compound	case	method	remark	result
the gas-phase dissociation SiMe3(NH2) → SiMe2(NH2) + CH3	-	ωB97M-V//ωB97X-D3(BJ)	not checked against measurements	bond dissociation energy at 0 K 3.97 eV
amorphous SiO2 with 4.1 OH per nm²	reaction [C2H3O2]* + Ta(NMe2)5 → NMe2* + [C2H3O2]Ta(NMe2)4 (Ta(NMe2)5 = pentakis(dimethylamido)tantalum) at a full inhibitor layer of acetic acid (bound by AcOH + OH* → C2H3O2* + H2O; 3.4 per nm²), less one molecule per cell,, 1.45 nm² cell, gas at 10 Pa	transition-state theory on ωB97M-V//r2SCAN+rVV10	not checked against measurements; an unconfirmed saddle; one patch of a glass that a learned potential made; the slab has a lower form; with estimated vibrations	log10 of the rate constant of the reaction from the adsorbed state in s⁻¹ (250 °C) 0.7